Simulation summary

r2SCAN meta-GGA run on Li3MoO4 in P-1, triclinic, temperature: 300 finished: lattice thermal conductivity along c at 300 K by the Boltzmann equation in r2SCAN = 4.91 W/(m K)
r2SCAN meta-GGA run on Al4SiC4 in P63mc, temperature: 300, grain: 1 finished: lattice thermal conductivity along c at 300 K by the Boltzmann equation in r2SCAN = 20.23 W/(m K)
r2SCAN meta-GGA run on CdZn2S3 in Cmc2_1, orthorhombic, temperature: 300 finished: lattice thermal conductivity along c at 300 K by the Boltzmann equation in r2SCAN = 11.25 W/(m K)
r²SCAN+rVV10 run on Cd3BeS4 in Pmn2_1, orthorhombic, temperature: 300 finished: lattice thermal conductivity along c at 300 K by the Boltzmann equation in r2SCAN = 5.52 W/(m K)
r²SCAN+rVV10 run on W3Se5S in C2/m, monoclinic, temperature: 300 finished: lattice thermal conductivity along c at 300 K by the Boltzmann equation in r2SCAN = 2.54 W/(m K)
r2SCAN meta-GGA run on chalcopyrite BeSnP2, temperature: 300, grain: 1000 finished: lattice thermal conductivity along c at 300 K by the Boltzmann equation in r2SCAN = 32.98 W/(m K)
r2SCAN meta-GGA run on HfSnO4 in P2/c, temperature: 300 finished: lattice thermal conductivity along c at 300 K by the Boltzmann equation in r2SCAN = 17.93 W/(m K)
r2SCAN meta-GGA run on K2PbIn2O6 in Cmcm, temperature: 300 finished: lattice thermal conductivity along c at 300 K by the Boltzmann equation in r2SCAN = 2.26 W/(m K)